Calculated properties

formula, space group, theory, remark, alloy formation enthalpy from the Amm2 parent compounds Ni4GeSi3 and Co4GeSi3 [meV per atom]
Co3NiGeSi3, Amm2, AM05, doubtful: it includes the strain energy of another functional's geometry, -13.57